At the r²SCAN level, Se substituting for As (Se_As) in BaGe2As2 (P4_2mc) (1 out of 16) shows a substitution energy E_sub of -0.2 eV.

According to HSE06, Ba substituting for La in LaScB2O6 (R-3) (1 in 4) (remark: doubtful: it includes the strain energy of another functional's geometry) has a substitution energy E_sub of 5.1 eV.

At the HSE06 level, Y substituting for Ca (Y_Ca) (site 1 of 2) in Ca2InGaN2 (P4mm) (1 out of 8) shows a substitution energy E_sub of -1.9 eV.

According to HSE06, Fe substituting for Ru (Fe_Ru) in Ta2RuPt (I4/mmm) (1 out of 8) has a substitution energy E_sub of 2.1 eV.

At the PBEsol level, Pb substituting for In (Pb_In) in La3RhPt2In3 (P31m) (1 out of 9) shows a substitution energy E_sub of 0.1 eV.

According to PBEsol, Sn substituting for Ga (Sn_Ga) (site 1 of 5) in Ga5AlP3As3 (P3m1) (1 out of 15) (remark: doubtful) has a substitution energy E_sub of 1.5 eV.

At the MACE-MPA-0 (machine-learned potential) level, Zr substituting for Ga in Cr2GaC MAX phase (P63/mmc) (1 in 8) shows a substitution energy E_sub of -0.3 eV.

According to LDA, P substituting for As (P_As) (3-fold site) in As3Se2 (R-3m) (1 out of 21) (remark: doubtful: it includes the strain energy of another functional's geometry) has a substitution energy E_sub of 0.2 eV.

According to optB88-vdW, Sb substituting for Mo (Sb_Mo) in TiMoAlN (P6_3mc) (1 out of 8) (remark: doubtful: it includes the strain energy of another functional's geometry) has a substitution energy E_sub of 3.6 eV.

According to TM, Pb substituting for Rh (Pb_Rh) in ScZnRhO4 (Imma) (1 out of 4) (remark: doubtful: it includes the strain energy of another functional's geometry) has a substitution energy E_sub of 0.6 eV.

At the r²SCAN+SOC level, La substituting for Ba (7-fold site) in Ba2SnBi2 (Cc) (1 in 12) (remark: doubtful: it includes the strain energy of another functional's geometry) shows a substitution energy E_sub of 0.5 eV.

At the SevenNet-0+D3(BJ) (machine-learned potential) level, Ge substituting for As (Ge_As) (site 1 of 4) in Ga8As5Sb3 (Pmm2) (1 out of 10) shows a substitution energy E_sub of 0.7 eV.

According to MS-B86bl, Pb substituting for Si (Pb_Si) (site 3 of 5) in Ti4Nb4Si5Ge3 (Pm) (1 out of 10) (remark: doubtful: it includes the strain energy of another functional's geometry) has a substitution energy E_sub of 2.1 eV.

According to HSE06, Sc substituting for Hf (Sc_Hf) in HfRhPtAl (I-4m2) (1 out of 8) has a substitution energy E_sub of -0.4 eV.

According to MACE-MPA-0+D3(BJ) (machine-learned potential), P substituting for O (P_O) (4-fold site) in K2Al2O3F2 (C2/m) (1 out of 12) has a substitution energy E_sub of 6.5 eV.

According to r²SCAN, Ge substituting for Ga (Ge_Ga) in Ga2Al3N5 (Imm2) (1 out of 10) has a substitution energy E_sub of 2.9 eV.

According to r²SCAN, In substituting for Cd (In_Cd) in Na6CdGe2 (C2/m) (1 out of 4) has a substitution energy E_sub of 0.2 eV.

At the PBEsol level, Cd substituting for Fe (Cd_Fe) in perovskite strontium ferrate(IV) (1 out of 7) shows a substitution energy E_sub of 2.9 eV.

At the PET-OMAD-S (machine-learned potential) level, P substituting for N (next to 4 Hf and 2 Zr) in Hf2Zr2NbN5 (I4mm) (1 in 25) shows a substitution energy E_sub of 3.5 eV.

At the r²SCAN level, N substituting for O (N_O) in tetragonal nickel rhodite (1 out of 16) (remark: doubtful: the cell isn't fully relaxed) shows a substitution energy E_sub of 1.5 eV.

At the SevenNet-0 (machine-learned potential) level, N substituting for S in TiPtSTe3 (P3m1) (1 in 4) (remark: doubtful: it includes the strain energy of another functional's geometry) shows a substitution energy E_sub of 0.9 eV.

At the r²SCAN level, Bi substituting for Mo (Bi_Mo) in MAX-phase Mo2GaC (1 out of 16) shows a substitution energy E_sub of 4.5 eV.

According to r²SCAN+rVV10, S substituting for N (S_N) (site 5 of 6) in BaWN3 (P1) (1 out of 18) has a substitution energy E_sub of 0.4 eV.

At the PBEsol level, Ge substituting for Sb (Ge_Sb) (site 1 of 2) in Sr8Sb5Te (I-4) (1 out of 10) shows a substitution energy E_sub of 1.7 eV.

At the r²SCAN level, Ga substituting for Zn (Ga_Zn) in Ca3Cu2Zn2Sb4 (P-3m1) (1 out of 6) shows a substitution energy E_sub of 0.8 eV.

At the r²SCAN level, Ru substituting for Ir (Ru_Ir) in IrSb (P6_3/mmc) (1 out of 24) shows a substitution energy E_sub of 0.2 eV.

According to MACE-MPA-0 (machine-learned potential), Mn substituting for V in Zr2VCN2 (P3m1) (1 in 4) has a substitution energy E_sub of 1.2 eV.

At the r²SCAN+SOC level, Hf substituting for Sc (Hf_Sc) (site 1 of 4) in Sc9ZrIn2 (P4/mmm) (1 out of 18) shows a substitution energy E_sub of 0.0 eV.

At the MS1 level, Sn substituting for Sb (Sn_Sb) (site 2 of 5) in BiSb5S2Te7 (P1) (1 out of 10) (remark: doubtful: it includes the strain energy of another functional's geometry) shows a substitution energy E_sub of -0.1 eV.

At the LDA level, Mg substituting for Ni (Mg_Ni) in nickel disilicide (Fm-3m) (1 out of 16) (remark: doubtful: it includes the strain energy of another functional's geometry) shows a substitution energy E_sub of 4.3 eV.

According to r²SCAN+SOC, vanadium substituting for Ta in Ta2MoMn (P4/mmm) (1 out of 16) has a substitution energy E_sub of 0.4 eV.

At the r²SCAN+SOC level, Lu substituting for Sc (Lu_Sc) in ScRhAu2 (P4/mmm) (1 out of 8) (remark: doubtful: it includes the strain energy of another functional's geometry) shows a substitution energy E_sub of -0.1 eV.